Calculated properties

Calculations on Ba2TiNbS6 (P-3m1) with LDA yield a ΔEf of -1.76 eV/atom.
With RPBE, we obtain for Zr3MoN4 (P-6m2) (remark: doubtful: it includes the strain energy of another functional's geometry) a ΔEf of -1.26 eV/atom.